| Formula | Space group | Method | Remark | B/G | P-wave velocity VP [km s⁻¹] | vt [km s⁻¹] | Debye sound velocity vD [km s⁻¹] | ΘD [K] | Minimum lattice thermal conductivity κ_min [W m-1 K-1] |
|---|---|---|---|---|---|---|---|---|---|
| Au6PdZn | I4/mmm, #139 | r²SCAN | metallic, and in good metals electrons carry most of the heat | 7.71 | 3.24 | 1.08 | 1.22 | 143 | 0.46 |
| C14H26CdN2O12 | P-1, #2 | r2SCAN+rVV10 | - | 2.40 | 3.99 | 2.07 | 2.31 | 332 | 1.1 |
| Ba3(BO3)2 | Pnnm | r²SCAN | - | 3.71 | 4.49 | 2.00 | 2.26 | 261 | 0.71 |
| Ba2CuO6Ta | Fm-3m, #225 | r²SCAN | - | 1.73 | 5.87 | 3.35 | 3.73 | 470 | 1.3 |
| NiSiZr | Pnma, #62 | r²SCAN | metallic, and in good metals electrons carry most of the heat | 1.61 | 6.90 | 4.03 | 4.47 | 541 | 1.4 |
| Au3Mg | Cmcm, #63 | r²SCAN | metallic, and in good metals electrons carry most of the heat | 3.73 | 3.41 | 1.52 | 1.71 | 197 | 0.54 |
| GaZnZr | P6_3/mmc, #194 | r²SCAN | metallic, and in good metals electrons carry most of the heat | 1.43 | 5.64 | 3.39 | 3.75 | 434 | 1.0 |
| CoRu5V4 | P4/mmm, #123 | r²SCAN | metallic, and in good metals electrons carry most of the heat | 2.24 | 6.40 | 3.38 | 3.78 | 475 | 1.3 |
| Ba3RuO7 | P4/mbm | r²SCAN | - | 2.54 | 4.59 | 2.33 | 2.61 | 311 | 0.82 |
| Ba2Cu3As4 | Ibam | r²SCAN | metallic, and in good metals electrons carry most of the heat | 1.81 | 4.09 | 2.31 | 2.56 | 272 | 0.61 |
| C8H9NOS | P-1, #2 | r2SCAN+rVV10 | - | 1.85 | 3.76 | 2.11 | 2.35 | 329 | 0.98 |
| Ag2BS4Sr | I-42m, #121 | r²SCAN | metallic, and in good metals electrons carry most of the heat | 2.53 | 4.57 | 2.32 | 2.60 | 288 | 0.71 |
| L21 AlFe2Ta | - | r²SCAN | - | 1.48 | 6.58 | 3.92 | 4.34 | 556 | 1.5 |
| La2SiSn | Amm2, #38 | r²SCAN | metallic, and in good metals electrons carry most of the heat | 1.74 | 4.21 | 2.40 | 2.67 | 259 | 0.53 |
| Ba5AlIr2O11 | Pnma | r²SCAN | - | 2.15 | 4.54 | 2.43 | 2.72 | 322 | 0.83 |
| B2Co2RhY | Cmmm, #65 | r²SCAN | metallic, and in good metals electrons carry most of the heat | 1.65 | 6.91 | 4.00 | 4.44 | 585 | 1.6 |
| Sn3SrZn | I4mm, #107 | r²SCAN | metallic, and in good metals electrons carry most of the heat | 5.17 | 3.12 | 1.23 | 1.39 | 137 | 0.34 |
| MoPt7 | I4/mmm, #139 | r²SCAN | metallic, and in good metals electrons carry most of the heat | 3.28 | 4.39 | 2.05 | 2.30 | 276 | 0.77 |
| Ca4CuAgN2 | Amm2 | r²SCAN | metallic, and in good metals electrons carry most of the heat | 1.68 | 5.11 | 2.94 | 3.27 | 361 | 0.84 |
| tau-boride Al2B6Co21 | - | r²SCAN | metallic, and in good metals electrons carry most of the heat | 2.49 | 6.64 | 3.40 | 3.80 | 532 | 1.6 |
| Ba2GeO4 | P21/m | r²SCAN | - | 2.75 | 3.73 | 1.85 | 2.07 | 235 | 0.60 |
| AgS2Sm | P4_32_12, #96 | r²SCAN | - | 2.42 | 3.82 | 1.97 | 2.21 | 228 | 0.52 |
| BaMn2O11Ru4 | C2/c, #15 | r2SCAN+U | - | 2.40 | 6.17 | 3.19 | 3.57 | 471 | 1.4 |
| LaPdGa2 | Cmmm | r²SCAN | metallic, and in good metals electrons carry most of the heat | 2.04 | 4.47 | 2.43 | 2.71 | 291 | 0.68 |
| CsCl-type uranium monobismuthide | - | r2SCAN+rVV10 | metallic, and in good metals electrons carry most of the heat | 2.64 | 2.92 | 1.47 | 1.64 | 161 | 0.35 |
| SrSc4O6 | Cmcm | r²SCAN | metallic, and in good metals electrons carry most of the heat | 1.84 | 7.76 | 4.35 | 4.84 | 629 | 1.7 |
| CF2Gd2 | P-3m1, #164 | r²SCAN | - | 1.76 | 5.17 | 2.94 | 3.26 | 390 | 0.99 |
| Co5SbY12 | Immm, #71 | r²SCAN | metallic, and in good metals electrons carry most of the heat | 1.81 | 4.23 | 2.39 | 2.65 | 271 | 0.59 |
| Y3VB7 | Cmcm | r²SCAN | metallic, and in good metals electrons carry most of the heat | 1.12 | 8.48 | 5.41 | 5.95 | 779 | 2.1 |
| AuGaMn | P-6m2, #187 | r²SCAN | metallic, and in good metals electrons carry most of the heat | 3.04 | 3.71 | 1.77 | 1.99 | 233 | 0.62 |
| CaCu4Pd | P-6m2, #187 | r²SCAN | metallic, and in good metals electrons carry most of the heat | 2.43 | 4.86 | 2.50 | 2.80 | 336 | 0.89 |
| GaPtS | P2_1, #4 | r²SCAN | - | 1.93 | 4.75 | 2.63 | 2.93 | 337 | 0.83 |